Computed values

At the optB88-vdW//rev-vdW-DF2 level, adsorbed CHCHCCO on Rh(100) (remark: the same calculation in rev-vdW-DF2 missed its lab check) shows a formation energy relative to CH4(g), H2O(g) and H2(g) of 4.17 eV.

At the r2SCAN+rVV10//rev-vdW-DF2 level, CHOH coadsorbed with acac on Ru(10-15) (acac preadsorbed at 1.8 nm⁻²) (1.69 nm² cell, acac: acetylacetonate) (remark: the same calculation in rev-vdW-DF2 missed its lab check on clean surfaces) shows a formation energy relative to CH4(g), H2O(g) and H2(g) of 0.82 eV.

According to DFT-HSE06, interstitial oxygen in amorphous indium gallium zinc oxide (In:Ga:Zn = 5:1:3) (site whose q = 0 relaxed structure is a peroxide, cation distances 2.03 Å (Zn), 2.18 Å (In) and 2.65 Å (In) for one O, 2.10 and 2.16 Å (both In) for the other, n-type limit with EF at the CBM, ½O2 reservoir) (remark: a learned potential made the glass; not checked against measurements, and a related check on crystals missed; one site in one model) has an E^f (q = -2) of -0.33 eV.

According to rev-vdW-DF2, Ir(PF3)4 on O-precovered Ir(111) (5.0 O/nm²) (supercell area of 1.61 nm²) (remark: this method missed its lab check on clean surfaces; a pose with a barely broken bond is lower; an adsorbed state may be short-lived) has a formation energy relative to Ir(s), HF(g), PH3(g) and H2(g) of -7.75 eV and an adsorption energy difference from the bare surface (positive if weaker) of 1.10 eV.

At the HISS level, an O vacancy near the interface of nitrided SiO2 on 4H-SiC(11-20) (3.4 Å into the amorphous SiO2 from interface 1, at a site bonded to 2 Si, Fermi level at the VBM of 4H-SiC, against O2 molecules) (remark: one site in one model; not checked against measurements) shows a defect formation energy E_f for q = +2 of 6.16 eV, a defect formation energy E_f for q = +1 of 6.69 eV and a defect formation energy E_f for q = 0 of 6.06 eV.

At the optB88-vdW//rev-vdW-DF2 level, HCO on Mo(321) with 1.2 preadsorbed C6H6 per nm² (supercell area of 1.67 nm²) (remark: the same calculation in rev-vdW-DF2 missed its lab check on clean surfaces) shows a formation energy relative to CH4(g), H2O(g) and H2(g) of 0.15 eV.

According to optB88-vdW//rev-vdW-DF2, SiFI2 on the Co/Si-terminated (110) surface of CoSi2 (remark: the same calculation in rev-vdW-DF2 missed its lab check) has an E_form using HF, SiH4, HI and H2 gases as references of -4.26 eV.

According to rev-vdW-DF2, SiH2I adsorbed on Si-terminated NiSi2(111) precovered with 7.8 Cl per nm² (supercell area of 1.15 nm²) (remark: this method missed its lab check on clean surfaces; the surface itself rearranges) has a formation energy relative to SiH4(g), HI(g) and H2(g) of 0.06 eV and an adsorption energy difference from the bare surface (positive if weaker) of 1.63 eV.

According to DFT-r2SCAN, chlorine interstitial (Cl_i) in amorphous In-Zn oxide with In:Zn = 2:1 (site in which it sits as a chloride ion with charge -1, bond lengths Cl–Zn 2.32/2.35 Å and Cl–In 2.60 Å, Fermi level at E_CBM, μ_Cl = ½E_tot(Cl2)) (remark: a learned potential made the glass; not checked against measurements; one site in one model; includes a lasting rearrangement of the glass) has an E^f (q = -1) of -0.53 eV.

At the DFT-HSE06 level, V_O near the interfaces of a HfO2/SiO2 bilayer on Si(001) (2.3 Å into the amorphous SiO2 from interface 3, the second interface of SiO2 with HfO2, at a site bonded to 2 Si, Fermi level at the VBM of Si, against O2 molecules) (remark: one site in one model; not checked against measurements) shows a defect formation energy E_f for q = 0 of 5.68 eV.

At the DFT-HSE06 level, Zn-on-Hf substitutional defect near the amorphous HfO2/amorphous In3GaZn2O8 heterointerface (in a-HfO2 at 2.0 Å from interface 1, site with 8 bonds to O, EF set at the a-In3GaZn2O8 valence-band edge, against hcp Zn and hcp Hf phases) (remark: one site in one model; not converged with the cell's size; a hybrid's energy for a metal is a doubtful reference; not checked against measurements) shows a defect formation energy E_f for q = +2 of 6.25 eV.

According to rev-vdW-DF2, AlH(CH3) on the Al-precovered (14.3 atoms nm⁻²), Al/Co-terminated CoAl(110) surface (supercell area of 0.91 nm²) (remark: this method missed its lab check on clean surfaces) has an E_form (ref. Al(s), CH4(g)) of 0.02 eV and an adsorption energy difference from the bare surface (positive if weaker) of 1.57 eV.

According to DFT-r2SCAN, H interstitial near the interface of SiO2 and Si0.75Ge0.25(001) strained to Si (0.9 Å into the amorphous SiO2 from interface 2, bonded to 1 O at charge +1, bonded to 1 Si at charge -1, Fermi level at the VBM of Si0.75Ge0.25, against H2 molecules) (remark: one site in one model; not checked against measurements) has a defect formation energy E_f for q = +1 of 1.01 eV.

At the rev-vdW-DF2 level, Al(N(CH3)2)(dmap) adsorbed on Al/Cu-terminated θ-CuAl2(101) (dmap: 1-dimethylamino-2-propoxide) (remark: this method missed its lab check) shows a formation energy referenced to solid Al and gas-phase CH4, H2O, NH3 and H2 of 2.80 eV.

According to HISS, one In atom replacing Al in the vicinity of the bixbyite-type In2O3(001)/amorphous Al2O3 interface (1.4 Å into the amorphous Al2O3 from interface 1, at a site bonded to 4 O, Fermi level at the VBM of bixbyite In2O3, against tetragonal In and fcc Al) (remark: one site in one model; not converged with the cell's size; a hybrid's energy for a metal is a doubtful reference; not checked against measurements) has a defect formation energy E_f for q = 0 of 4.15 eV.

According to optB88-vdW//rev-vdW-DF2, N(CH3)2 adsorbed on Si-terminated tetragonal MoSi2(112) precovered with 1.2 N(CH3)2 per nm² (supercell area of 1.65 nm²) (remark: the same calculation in rev-vdW-DF2 missed its lab check on clean surfaces) has a formation energy relative to CH4(g), NH3(g) and H2(g) of 0.55 eV.

According to rev-vdW-DF2, ZrCp2Cl adsorbed on Al-terminated D023-ZrAl3(110) (remark: this method missed its lab check; some starts fell apart, so it may be short-lived) has a formation energy relative to Zr(s), CH4(g), HCl(g) and H2(g) of 6.84 eV.

At the DFT-HSE06 level, O interstitial defect in amorphous InGaZnO4, cooling rate = 270 K/ps (site that relaxes to a peroxide ion in charge state 0, with one O bonded to two Ga at 1.98 and 2.12 Å and the second O to two In at 2.09 and 2.22 Å, EF = E_CBM, μ referenced to ½O2) (remark: a learned potential made the glass; not checked against measurements, and a related check on crystals missed; one site in one model; includes a lasting rearrangement of the glass) shows an E^f (q = -2) of -1.75 eV.

According to DD-PBE0, N on O's site in amorphous In-Zn oxide (In:Zn = 1:2) (at an O site originally bonded to Zn at 1.94 Å, In at 2.17 Å, In at 2.17 Å, Zn at 2.32 Å, Fermi level at the conduction band minimum, against ½N2 and ½O2) (remark: a learned potential made the glass; not checked against measurements, and a related check on crystals missed; one site in one model; includes a lasting rearrangement of the glass) has an E^f (q = +1) of 5.99 eV and an E^f (q = -1) of 4.05 eV.

At the rev-vdW-DF2 level, Al(CH3)3Br adsorbed on Al-terminated Al3Ta(110) precovered with 8.6 C per nm² (supercell area of 1.4 nm²) (remark: this method missed its lab check on clean surfaces; the surface itself rearranges; the layer rearranges into a lower form than its reference; may include a further rebuilding of the surface) shows a formation energy relative to Al(s), HBr(g), CH4(g) and H2(g) of -1.31 eV and an adsorption energy difference from the bare surface (positive if weaker) of -0.86 eV.

At the HISS level, self-trapped holes (a peroxide at charge +2) in amorphous In-Zn oxide (In:Zn = 5:1) (on atoms within a few Å of an O site at the top of the valence band, originally bonded to Zn at 1.94 Å, In at 2.08 Å, In at 2.11 Å, Zn at 2.18 Å, Fermi level at the conduction band minimum, against the perfect film) (remark: a learned potential made the glass; not checked against measurements, and a related check on crystals missed; one site in one model) shows an E^f (q = +2) of 1.47 eV.

According to optB88-vdW//rev-vdW-DF2, CN/IrSi(011) (b < a < c setting, Si-terminated) with 15.3 Si/nm² preadsorbed (supercell area of 1.57 nm²) (remark: the same calculation in rev-vdW-DF2 missed its lab check on clean surfaces; the layer is metastable) has a formation energy relative to CH4(g), NH3(g) and H2(g) of 2.03 eV and an adsorption energy difference from the bare surface (positive if weaker) of -0.24 eV.

At the rev-vdW-DF2 level, CH2NH2 adsorbed on the (110) facet of Mo5Si3 with Si as the terminating layer (remark: this method missed its lab check) shows a formation energy relative to CH4(g), NH3(g) and H2(g) of 0.29 eV.

According to HSE06+D3(BJ), the H interstitial near the amorphous Al2O3/monolayer MoS2 interface (2.4 Å into the amorphous Al2O3 from interface 1, bonded to 1 O at charge +1, bonded to 1 H at charge -1, Fermi level at the VBM of monolayer MoS2, against H2 molecules) (remark: one site in one model; the defect moves or rebonds away from this site; not checked against measurements) has a defect formation energy E_f for q = -1 of 3.37 eV.

According to HISS, N on O's site near the interface of amorphous HfO2 on amorphous InGa3Zn2O8 (5.5 Å into the amorphous HfO2 from interface 1, at a site bonded to 4 Hf, Fermi level at the VBM of amorphous InGa3Zn2O8, against N2 molecules and O2 molecules) (remark: one site in one model; includes a wider rearrangement of the stack; not checked against measurements) has a defect formation energy E_f for q = +3 of -3.89 eV, a defect formation energy E_f for q = +2 of -1.19 eV and a defect formation energy E_f for q = +1 of 2.43 eV.

According to HISS, interstitial hydrogen near the interface between Si3N4 and Si(111) (0.3 Å into the Si from interface 1, bonded to 1 N at charge +1, bonded to 1 Si at charge -1, Fermi level at the VBM of Si, against H2 molecules) (remark: one site in one model; not checked against measurements) has a defect formation energy E_f for q = 0 of 0.93 eV and a defect formation energy E_f for q = -1 of 2.59 eV.

According to rev-vdW-DF2, cyclo[C(CHC)CCHCHCH] adsorbed on Al-terminated Ni2Al3(10-11) (remark: this method missed its lab check) has a ΔE_form (ref. CH4(g) and H2(g)) of 7.39 eV.

At the rev-vdW-DF2 level, CH3CH(CH3)NC(CH2)NCH(CH3)CH3 on η2-CuAl(001) with mixed Al/Cu termination (cell axes ordered b < c < a) (remark: this method missed its lab check) shows a formation energy relative to CH4(g), NH3(g) and H2(g) of 5.08 eV.

According to HSE06 (relaxed in HSE06), chlorine interstitial (Cl_i) in amorphous In-Ga oxide with In:Ga = 1:1 (where at charge -1 it settles as chloride, Cl forming 2.43 Å and 2.95 Å bonds to In, Fermi level at the bottom of the conduction band, ½Cl2 as the reference state) (remark: a learned potential made the glass; not checked against measurements; one site in one model) has an E^f (q = -1) of -0.67 eV.

According to RPBE on r2SCAN geometries, a neutral vacant ruthenium site in cubic RuSi (ruthenium monosilicide) (Pm-3m) (remark: not checked against measurements) has a formation energy referenced to bulk Ru of 1.86 eV.

According to DFT-r2SCAN, a Ga vacancy near the interface of an Al2O3 layer on an In0.5Ga0.5As(110) substrate (5.0 Å into the In0.5Ga0.5As from interface 1, the upper (110) face of In0.5Ga0.5As against Al2O3, at a site bonded to 4 As, Fermi level at the VBM of In0.5Ga0.5As, against α-Ga) (remark: one site in one model; the defect moves or rebonds away from this site; not checked against measurements) has a defect formation energy E_f for q = +1 of 2.43 eV.

According to RPBE//rev-vdW-DF2, SiHI2 adsorbed on Co/Si-terminated CoSi(100) precovered with 13.7 Si per nm² (1.17 nm² cell) (remark: the same calculation in rev-vdW-DF2 missed its lab check on clean surfaces) has a formation energy relative to HI(g), SiH4(g) and H2(g) of -1.76 eV and an adsorption energy difference from the bare surface (positive if weaker) of 0.72 eV.